Calculations on cupric selenide in P4/nmm, no. 129 (+0.8% uniaxial strain along [110]) with PBE+D3(BJ) yield a density of states N(E) averaged over approximately E$_{F}$ ± 0.2 eV of 0.684 states/eV per atom, a mean carrier speed at the Fermi energy of 4.685 10⁵ m/s, an energy relative to the unstrained structure of 0.170 meV per atom and an applied uniaxial stress (σ > 0 for tension) of 0.479 GPa.